formula & case & functional & remark & transition-state energy relative to the gas-phase molecule and pristine glass [eV] & E$_{TS}$ − E(lowest state of the molecule beside the bond) [eV] \\
\hline
a-Si$_4$O$_5$N$_2$ & reaction Si-N + HCl → Si-Cl + H-N of one molecule with one Si-N bond, at one 1.75 Å bond picked for a low transition state, with the attacked Si bonded to 2 O and 2 N, and the leaving N to 3 Si at angles of 115° and 129° to the bond & r²SCAN+rVV10 & barely checked against measurements; a learned potential made the glass; probably about 0.2 eV too low, to judge by coupled cluster on molecules; the attacked bond doesn't fully break & 0.05 & 0.53 \\